{"formula": "CuB4O7", "sg": "Cmcm", "case": "Si substituting for B (site 2 of 2), 1 in 16", "xc": "r2SCAN", "substitution energy [eV]": -0.17}
{"formula": "V5S4", "sg": "I4/m", "case": "I_{S}, 1/12 substitution", "xc": "rev-vdW-DF2", "remark": "doubtful: it includes the strain energy of another functional's geometry", "substitution energy [eV]": 3.04}
{"formula": "Hf2S (dihafnium sulfide)", "sg": "P6_3/mmc", "case": "Sr_{Hf}, 1/16 substitution", "xc": "r2SCAN", "substitution energy [eV]": 1.93}
{"formula": "Ba3Zn3Ga", "sg": "P-1", "case": "Zr_{Ba} (7-fold site), 1/12 substitution", "xc": "r2SCAN", "substitution energy [eV]": 1.39}